r²SCAN+rVV10 predicts that a top Hf atom (originally bonded to 6 F) carrying 1 TMEDA (TMEDA = tetramethylethylenediamine) on (100) facet of HfF₄ (1.52 nm² supercell) has a Bader atomic charge of Hf of 2.87 e, a total net charge on the ligands (Bader) of 0.31 e, a displacement of the Hf atom away from the surface of 0.14 Å, a d_min(Hf–surface) of 2.04 Å and a no. of Hf-surface bonds left of 6.